First-principles data

crystal	symmetry	system	functional	remark	result
amorphous InGaZnO4 of low density (4.75 g/cm³)	-	O atom (bonded to 1 In, 1 Ga and 1 Zn; 3.67 Å from the defect) at interstitial H (charge -1; as a hydroxyl; nearest metals Ga at 2.4 Å, Zn at 2.6 Å, In at 2.8 Å, Zn at 3.3 Å and Zn at 3.4 Å)	LAK on r²SCAN geometries	such values missed their lab check; a learned potential made the glass; metals trap two of the electrons, and in HSE06 such forms are almost never as stable as charge +1; includes a lasting rearrangement of the glass	oxygen-17 quadrupolar coupling C_Q 4.18 MHz
amorphous multicomponent oxide with In, Ga and Zn cations in a mole ratio of 3:1:2	-	24 Zn atoms, melt-quench model no. 7, without defects	LAK on r²SCAN geometries	such values missed their lab check; a learned potential made the glass	mean abs(C_Q) of Zn-67 over all sites 21.2 MHz; magnitude of the ⁶⁷Zn quadrupole coupling constant C_Q averaged over the 18 atoms with 4 O nearest neighbors 20.2 MHz; magnitude of the ⁶⁷Zn quadrupole coupling constant C_Q averaged over the 5 atoms with 5 O nearest neighbors 19.4 MHz
amorphous Ga-Zn oxide (Ga:Zn = 2:1)	-	O atom (bonded to 3 Zn; 3.12 Å from the defect) at an O vacancy (charge 0; the missing O was bonded to 2 Ga and 2 Zn; nearest metals Ga at 1.4 Å, Ga at 1.6 Å, Zn at 2.1 Å, Zn at 2.6 Å and Ga at 3.4 Å)	r2SCAN meta-GGA	such values missed their lab check; a learned potential made the glass	oxygen-17 quadrupolar coupling C_Q 5.05 MHz; EFG tensor asymmetry 0.24
clean Si(100)-p(2×2) surface with asymmetric dimers	-	surface Si atom (bonded to 3 Si, and to F of the adsorbate; 0.5 Å below the adsorbate-free surface's top heavy atom) beside intact adsorbed SiMe3F, 0.85 nm⁻² coverage	r²SCAN on r²SCAN+rVV10 geometries	at best metastable, as a reacted form is lower	ground-state q$_{Bader}$(Si) -0.04 e; final-state partial charge on Si from Bader analysis, including the charge of the core hole -0.67 e
Si$_{2}$Cl$_{6}$ on pristine rutile-type TiO$_{2}$(110)	-	coverage 0.87 per nm², reacted: split into Si2Cl4 (on O) and 2 × Cl (on Ti), 2 Si-Cl bonds opened	HSE06-D3//r²SCAN+rVV10	not checked against measurements; depends on the slab's thickness; other products may be lower	energy change on reactive adsorption of the gas-phase molecule (negative if exothermic) -3.67 eV
Dy2O3	No. 206	Sn atom occupying a Dy lattice site, on the 8a site with 6 O neighbours at a mean 2.28 Å	HSE06 hybrid DFT	-	shortest Sn–O bond length, q = +1 2.10 Å; Sn off-site displacement, q = +1 0.00 Å; shortest Sn–O bond length, q = -1 2.41 Å; Sn off-site displacement, q = -1 0.03 Å
gas-phase reaction Al(CH3CH(CH3)O)(CH3)2 + SiH(OSiH3)3 → Al(Si(OSiH3)3)(CH3)2 + CH3CH(CH3)OH	-	second reactant: a molecular model of a hydride; surface modeled: silica	PW6B95-D3(BJ)//ωB97X-D3(BJ)	not checked against measurements; the new group bends back onto the metal, which a surface may not allow	ΔH$_{r}$(T = 298 K) 149.7 kJ/mol
Si$_{2}$H$_{6}$(a) + Cl(a) → SiH$_{3}$SiH$_{2}$(a) + HCl(a) on C54 TiSi$_{2}$(111) (Si-terminated)	-	-	harmonic transition-state theory on optB88-vdW//rev-vdW-DF2	the same calculation in rev-vdW-DF2 missed its lab check on barriers; only an estimate, as no saddle converged	200 °C forward rate constant per site at unit coverages, log10(k/s⁻¹) 2.1; 300 °C forward rate constant per site at unit coverages, log10(k/s⁻¹) 4.0; 400 °C forward rate constant per site at unit coverages, log10(k/s⁻¹) 5.3; log10 of the backward rate constant in site⁻¹ s⁻¹ at 300 °C and unit coverages 9.1